Simulation summary

Ga₆Te₄SeS, S_{Te}⁰ center (site 4 of 4) in a sheet, 60-atom supercell; LDA (remark: doubtful); ionization potential 5.48 eV
TlSe-type InGaSe₂; PET-MAD-S 1.6 (machine-learned potential); formation energy -0.61 eV per atom
cobalt distannide (CoSn₂) (I4/mcm), Nb_{Sn} center, 1 of 16 replaced; r2SCAN; density of states within about 0.4 eV of the Fermi level 0.528 states/eV per atom
V₂Al₃, thin film exposing the (100) face, parent-cubic {310} orientation, thickness of about 9 Å, with replacement of the outermost aluminum by indium; HSE06; calculated band gap 0.00 eV
(110)-oriented FeNi₅ surface (P4/mmm), film 3.5 angstroms in thickness; PBEsol; surface energy 2.63 J/m²
Pt₁₃Ag₃ (Amm2), In_{Ag} center (next to 1 Ag and 11 Pt), 1 of 6 replaced; HISS; density of states within about 0.4 eV of the Fermi level 0.747 states/eV per atom
HfZr₂Se₃Te₃ (Cm), atomically thin sheet, 2-layer-thick film; optB86b-vdW; density of states within about 0.2 eV of the Fermi level 0.215 states/eV per atom
Ti₂NbRuAl₄ (Pmmm), W_{Nb} center, 1 of 4 replaced; r²SCAN+SOC; density of states within about 0.4 eV of the Fermi level 0.604 states/eV per atom
(100)-oriented RuCo₂Ni₂ surface (C2/m), film 10.8 angstroms in thickness; HSE12s (remark: doubtful: it includes the strain energy of another functional's geometry); surface energy 1.77 J/m²
YLuSb₂O₈ (C2); PBEsol; formation energy -2.41 eV per atom
(112̄0)-oriented Ba₂Rh surface (P3̄m1), film 8.8 angstroms in thickness; PBEsol; surface energy 0.40 J/m²
double half-Heusler Ti₂Ni₂InSb; HSE06; hole mass (harmonic mean over directions) 0.793 m_e
(100)-oriented MgNi₆In₅ surface (C2/m), film 13.1 angstroms in thickness; HSE06; work function 4.57 eV
LaYRuCu (F-43m), (110) surface, 12.2 Å film; vdW-DF3-opt1; work function 3.18 eV
Y5Zr3N8 (R-3m), Ta substituting for Zr, 1 in 6; r2SCAN; lattice constant a 6.694 Å; lattice constant c 16.49 Å; mean distance from the doped site to its 6 nearest neighbours 2.239 Å; change in volume per atom -1.091 %
Ca₂Ir₂GaSi (P4mm), Y_{Ca} center (8-fold site), 1 of 8 replaced; AM05 (remark: doubtful: it includes the strain energy of another functional's geometry); substitution energy -0.42 eV
Ta₂NbW₅ (Pmm2), W_{Nb}⁰ center, 32-atom supercell, referenced to the pure elements; r²SCAN+SOC (remark: doubtful: it includes the strain energy of another functional's geometry); formation energy 0.05 eV
GaAl₄As₅ (I4̄m2); HSE06; calculated band gap 2.07 eV
Mg₂Ir₅B₂Ge (P4/mbm), Ga_{B} center, 1 of 8 replaced; r2SCAN; lattice constant a 9.451 Å; lattice constant c 2.963 Å; mean distance from the doped site to its 6 nearest neighbours 2.361 Å; change in volume per atom 2.434 %
LaFeIn₅ (P4/mmm), Hᵢ⁰ center, 28-atom supercell; PBEsol (remark: not the ground state; doubtful); largest shift of a host atom 0.114 Å
WB (C2/c), Cl substituting for B, 1 in 14; PBEsol; substitution energy 6.51 eV
HgZn₃Se₄ (P3m1); PET-OMAD-S (machine-learned potential) (remark: without LO-TO splitting); highest zone-center phonon frequency 231 cm⁻¹
Cd₂HgS₂Te (Imm2); PET-MAD-S 1.6 (machine-learned potential); bulk modulus 50 GPa
TaFe₄In (F4̄3m); r2SCAN; density of states within about 0.4 eV of the Fermi level 0.633 states/eV per atom; spin polarisation near the Fermi level -7.58 %; largest spin moment on one atom 2.401 μB